Compound; Symmetry; Theory; Bulk modulus [GPa]
MgTi2Mo; P4/mmm; optPBE-vdW; 92
GaAlPSb; Cm; MACE-MPA-0 (machine-learned potential); 68
K4Pd2TeSe3; Cm; DFT (r2SCAN); 29
hexagonal Sc2AlN; #194; PET-OMAD-S (machine-learned potential); 100